Calculated properties

Crystal	Symmetry	System	Method	Result
MgCdSi2P4	I-4	holes	r²SCAN + SOC	900 K Seebeck coefficient when doped to 1e+18 carriers per cubic centimeter 778 μV/K; 900 K Seebeck coefficient when doped to 1e+19 carriers per cubic centimeter 580 μV/K; 900 K Seebeck coefficient when doped to 1e+20 carriers per cubic centimeter 383 μV/K; 900 K Seebeck coefficient when doped to 1e+21 carriers per cubic centimeter 189 μV/K
YIrSi	Pnma, orthorhombic	Ir 4f7/2 core electrons	hybrid DFT (HSE06)	binding energy with respect to EF 59.56 eV